r2SCAN meta-GGA gives triclinic Zr2PaNa3Se6 [P-1] a mean Bader charge (Na) of 0.86 e, a mean Bader charge (Pa) of 1.96 e, a mean Bader charge (Zr) of 1.74 e and a mean Bader charge (Se) of -1.34 e.
r²SCAN+rVV10 predicts that trigonal BiCaFrCl6 [P312] has a mean Bader charge (Fr) of 0.91 e, a mean Bader charge (Ca) of 1.60 e, a mean Bader charge (Bi) of 1.77 e and a mean Bader charge (Cl) of -0.71 e.
r2SCAN meta-GGA predicts that cubic AlCuNiTa [F-43m] has a mean Bader charge (Ta) of 1.08 e, a mean Bader charge (Ni) of -1.46 e, a mean Bader charge (Cu) of -1.09 e and a mean Bader charge (Al) of 1.47 e.
r2SCAN meta-GGA gives orthorhombic AlCuNi14 [Amm2] a mean Bader charge (Ni) of -0.13 e, a mean Bader charge (Cu) of -0.25 e and a mean Bader charge (Al) of 2.05 e.
r2SCAN meta-GGA gives monoclinic Ga4Cu2Ti3 [C2/m] a mean Bader charge (Ti) of 1.21 e, a mean Bader charge (Cu) of -0.67 e and a mean Bader charge (Ga) of -0.57 e.
r2SCAN meta-GGA gives ZrTiRh [Imma] a mean Bader charge (Zr) of 1.25 e, a mean Bader charge (Ti) of 0.75 e and a mean Bader charge (Rh) of -2.00 e.
r2SCAN meta-GGA predicts that Pd6Ag5Au [Cmmm] has a mean Bader charge (Pd) of -0.10 e, a mean Bader charge (Ag) of 0.15 e and a mean Bader charge (Au) of -0.19 e.
r2SCAN meta-GGA gives CaMg7Cu5 [Imm2] a mean Bader charge (Ca) of 1.30 e, a mean Bader charge (Mg) of 1.27 e and a mean Bader charge (Cu) of -2.04 e.
r2SCAN meta-GGA gives Ca5In2As [I4/mcm] a mean Bader charge (Ca) of 1.28 e, a mean Bader charge (In) of -1.88 e and a mean Bader charge (As) of -2.27 e.
r2SCAN meta-GGA predicts that orthorhombic Pd2RhSc5 [Pbam] has a mean Bader charge (Sc) of 1.43 e, a mean Bader charge (Rh) of -2.76 e and a mean Bader charge (Pd) of -2.20 e.
r2SCAN meta-GGA predicts that tetragonal CuPd4La2Ge3 [P-4m2] has a mean Bader charge (La) of 1.63 e, a mean Bader charge (Pd) of -0.73 e, a mean Bader charge (Cu) of -0.04 e and a mean Bader charge (Ge) of -0.10 e.
r2SCAN meta-GGA gives orthorhombic NiGdC2 [Amm2] a mean Bader charge (Gd) of 1.74 e, a mean Bader charge (Ni) of 0.11 e and a mean Bader charge (C) of -0.93 e.
r²SCAN+rVV10 gives tetragonal Bi2InAg [P4/mmm] a mean Bader charge (Ag) of -0.07 e, a mean Bader charge (In) of 0.14 e and a mean Bader charge (Bi) of -0.04 e.
r²SCAN+rVV10 predicts that Rb2BaSrBr6 [P21/c] has a mean Bader charge (Rb) of 0.86 e, a mean Bader charge (Ba) of 1.56 e, a mean Bader charge (Sr) of 1.59 e and a mean Bader charge (Br) of -0.81 e.
r2SCAN meta-GGA gives tetragonal NbTaGe2As2 [P4mm] a mean Bader charge (Ta) of 1.34 e, a mean Bader charge (Nb) of 1.23 e, a mean Bader charge (Ge) of -0.44 e and a mean Bader charge (As) of -0.84 e.
r²SCAN+U predicts that monoclinic CrBaCsO4 [P2_1/m] has a mean Bader charge (Cs) of 0.88 e, a mean Bader charge (Ba) of 1.61 e, a mean Bader charge (Cr) of 2.03 e and a mean Bader charge (O) of -1.13 e.